DFT results

Within BEEF-vdW, DyHfGa6 [Fm-3m] is found to have an atomic volume of 18.6 Å3/atom.